Computed values

When a surface O atom (bonded to H and Si, and to Ta of the adsorbate; donating an H bond to O; 0.1 Å below the adsorbate-free surface's top heavy atom) beside intact adsorbed TaCl5 on amorphous SiO₂ surface at a coverage of 4.1 OH per nm² (surface coverage 0.69 nm⁻²) is calculated with r2SCAN+rVV10 (remark: one small patch, and a learned potential made the glass; the surface is metastable, as it has a lower form), the bond length d(O-H) is 1.02 Å, the bond length d(O-Si) is 1.65 Å, the O–Ta(ads) bond length is 2.24 Å and the H···acceptor distance of the hydrogen bond donated to O is 1.51 Å.
We ran r2SCAN+rVV10 on a surface O atom (bonded to H and 2 Hf; donating an H bond to Cl; 0.1 Å above the adsorbate-free surface's top heavy atom) beside reacted HCl (split into Cl (on Hf) and H (on O)) on bare monoclinic HfO2(001) (coverage 0.95 per nm²) (remark: the surface is metastable, as it has a lower form; other products may be lower) and found that its bond length d(O-H) is 0.97 Å, its shortest O–Hf bond length is 2.08 Å, its O-Hf bond length (max) is 2.17 Å and its H···acceptor distance of the hydrogen bond donated to Cl is 2.40 Å.
When a surface O atom (bonded to H and 2 Zr; 0.3 Å below the surface's top heavy atom; one of 3 alike) of (-111)-oriented monoclinic ZrO₂ after surface hydroxylation (4.5 × 10¹⁴ OH/cm² in bridging sites) is calculated with r2SCAN+rVV10, the bond length d(O-H) is 0.96 Å and the bond length d(O-Zr) is 2.22 Å.
When a surface O atom (bonded to H and Al, and to P of the adsorbate; donating 2 H bonds to O; 0.5 Å above the adsorbate-free surface's top heavy atom) beside intact adsorbed PF5 on hydroxylated α-Al2O3(0001), with 15.3 bridging OH per nm² (coverage 0.73 per nm²) is calculated with r2SCAN+rVV10 (remark: at best metastable, as a reacted form is lower; a bond of the surface opens), the bond length d(O-H) is 1.00 Å, the bond length d(O-Al) is 2.02 Å, the O–P(ads) bond length is 1.78 Å and the H···O length of the shortest donated hydrogen bond is 1.78 Å.